Simulation summary

non-crystalline In–Ga–Zn oxide with [In]:[Ga]:[Zn] = 2:1:1, O atom (bonded to 1 In, 1 Ga and 1 Zn; 2.66 Å from the defect) at interstitial H (charge -1; as H on metal; nearest metals In at 1.8 Å, Ga at 2.6 Å, Zn at 2.7 Å, Zn at 2.7 Å and In at 2.7 Å) by HSE06 on r2SCAN geometries (remark: such values missed their lab check; a learned potential made the glass; usually not the lowest form at this charge; includes a lasting rearrangement of the glass) => quadrupole coupling C_Q of ¹⁷O 5.92 MHz
added oxygen atom in amorphous W2C, one cell, most stable site, distances to neighboring W atoms 2.04, 2.07, 2.09 and 2.10 Å, without ZPE correction by RPBE on rescaled r2SCAN geometries (remark: not checked against measurements; a learned potential made the glass) => solution energy at the most stable site (per atom, from triplet O2 gas) -1.34 eV
a-Al2O3 with an OH site density of 7.2 sites/nm², reaction O-H* + Ru(tmm)(CO)3 → O-Ru(CO)3(tmm·H)* (Ru(tmm)(CO)3 = tricarbonyl(trimethylenemethane)ruthenium) at a full inhibitor layer of bis(dimethylamino)dimethylsilane (bound by SiMe2(NMe2)2 + H* → SiC4H12N* + C2H7N; 1.8 per nm²), less one molecule per cell,, 1.11 nm² supercell by HSE06-D3(BJ)//r2SCAN+rVV10 (remark: not checked against measurements; one patch of a glass that a learned potential made; the slab has a lower form) => reaction energy (from the separated reactants to the adsorbed products) -0.09 eV
polar orthorhombic (Pca21) HfO2 with Sn on 3.12% of the cation sites and uncompensated vacancies on 1.56% of the O sites, stress-free, one quasi-random Hf31SnO63 cell, single domain, axis 1 the long one and 3 along the polarization as counted from fluorite by r2SCAN (remark: not checked against measurements) => elastic constant C11 366 GPa, elastic constant C22 391 GPa, elastic constant C33 391 GPa, elastic constant C23 125 GPa, elastic constant C13 101 GPa, elastic constant C12 133 GPa
amorphous In-Zn oxide (In:Zn = 1:3), In atom (bonded to 6 O at 2.11 to 2.38 Å), defect-free, quenched sample 2 by LAK on r2SCAN geometries (remark: such values missed their lab check, which had only other elements; a learned potential made the glass) => quadrupole coupling C_Q of ¹¹⁵In 228 MHz
diamond cubic Si (space group Fd-3m), interstitial Ru, charge +1, spin 1/2, about D2d symmetry, nucleus: Si with 4 Si at 2.33 to 2.40 Å and 1 Ru at 2.44 Å, 2.44 Å from the atom with the most spin, mean of 4 alike by r2SCAN on HSE06 geometries (remark: the isotropic part lacks core polarization) => isotropic ²⁹Si hyperfine coupling a -17.8 MHz, axial ²⁹Si hyperfine coupling b (A∥ = a + 2b) -8.93 MHz
the reaction RhCp(CO)2* → Rh(CO)2* + (Cp)* on Rh(111) by harmonic transition-state theory on r2SCAN+rVV10//rev-vdW-DF2 (remark: the same calculation in rev-vdW-DF2 missed its lab check on barriers; it probably has a faster way to split; DFT didn't follow the whole path; the slab's lower magnetic state isn't used) => log10 of the forward rate constant in s⁻¹ (200 °C) 8.6, log10 of the forward rate constant in s⁻¹ (300 °C) 9.3, log10 of the forward rate constant in s⁻¹ (400 °C) 9.8, log10 of the backward rate constant in s⁻¹ (300 °C, per site at unit coverages) 0.9, log10 of the reaction probability per collision from the gas (300 °C) 0.0
erbium-doped GaN, rocksalt phase, doping level 41.7% of cation sites, fully relaxed, single Ga28Er20N48 SQS by r2SCAN+rVV10 (remark: this method missed its lab check) => energy relative to the wurtzite phase 300.7 meV per formula unit
Sn–O scission by 2 HF(aq) in the Sn(OH)3-OSn(OH)3 cluster representing SnO2, with 3 extra waters treated explicitly, 1 mol L⁻¹ preassembled etchant, metal first coordinates the incoming group by ωB97M-V/SMD//B3LYP-D4 (remark: this method missed its lab check; includes the metal's uptake of water; the metal may hold too few waters; forms with a further bridge, which can be much lower, were left out) => Gibbs energy of the product complex relative to the separated reactants (25 °C) -121.4 kJ/mol
reaction CN* → C* + N* on Al-terminated θ-CuAl2(001) by rev-vdW-DF2 (remark: this method missed its lab check; the surface itself rearranges) => activation barrier from the adsorbed reactant 1.42 eV
gaseous CrBr⁻, septet, anion of: chromium monobromide by ωB97X-D3(BJ) (remark: a ground state's spin is unsure) => Hirshfeld charge on the Cr atom -0.44 e, Hirshfeld charge on the Br atom -0.56 e, Hirshfeld spin population on the Cr atom 5.89, Hirshfeld spin population on the Br atom 0.11
amorphous InGaZnO4 (cooled at 270 K/ps), Ga atom (neighbours O at 1.83, 1.85, 1.85 and 1.86 Å; nearest metal Zn at 3.13 Å; 3.06 Å from the defect) at interstitial H (charge 0; as H on metal; nearest metals Zn at 1.7 Å, In at 2.1 Å, Ga at 2.7 Å, Zn at 2.8 Å and Ga at 3.0 Å) by HSE06 on r2SCAN geometries (remark: a learned potential made the glass; the structure isn't a minimum in HSE06; this method's Ga and In couplings were 30 to 70% too small in two measured radicals; the isotropic part lacks core polarization; this form is never the stable one in HSE06) => isotropic ⁶⁹Ga hyperfine coupling -24.9 MHz, principal ⁶⁹Ga hyperfine value (smallest in size) -24.3 MHz, principal ⁶⁹Ga hyperfine value (middle in size) -25.0 MHz, principal ⁶⁹Ga hyperfine value (largest in size) -25.5 MHz
rhombohedral Bi2Te3 (space group R-3m), point defect Cr(Bi), each chemical potential set to the energy per atom of the pure element by rev-vdW-DF2 with HSE06 band edges (remark: not checked against measurements) => formation energy with Fermi level in mid gap 0.60 eV, most stable charge with Fermi level in mid gap 0.00 e
isolated slab with 4 metal-atom layers built from bulk antipolar Pbca Hf0.5Zr0.5O2 in the (211) orientation, Miller indices referred to a 10.0 × 5.2 × 5.1 Å cell, alternating Hf and Zr planes, clean surface by r2SCAN+rVV10 (remark: this method missed its lab check) => change from the bulk in the spacing between cation layers 1 and 2 (counted from the face with the higher vacuum level) 0.3 %, change from the bulk in the spacing between cation layers 2 and 3 (counted from the face with the higher vacuum level) 0.3 %, change from the bulk in the spacing between cation layers 3 and 4 (counted from the face with the higher vacuum level) 0.4 %
hydroxylated beta-Ga2O3 (010) surface with 5.8 terminal and 5.8 bridging OH groups per square nanometre, reaction O-H* + ZnMe2 → O-ZnMe* + CH4 (first ligand exchange), 1.37 nm² surface cell by r2SCAN+rVV10 (remark: this method missed its lab check on barriers) => activation barrier (from the adsorbed state) 0.33 eV, transition-state energy (relative to the separated reactants) -0.47 eV, reverse barrier (from the adsorbed products) 1.69 eV, overall barrier (largest rise from any state to a later one, desorption included) 0.33 eV
surface reaction SiH2I2* → SiHI2* + H* on the Si-terminated MnP-type RhSi(011) surface (axes b < a < c) by r2SCAN+rVV10//rev-vdW-DF2 (remark: the same calculation in rev-vdW-DF2 missed its lab check; it probably has a faster way to split; the saddle is mainly another motion than the bond's breaking) => activation barrier from the adsorbed reactant 0.05 eV, energy of the transition state relative to the gas-phase reactant -0.78 eV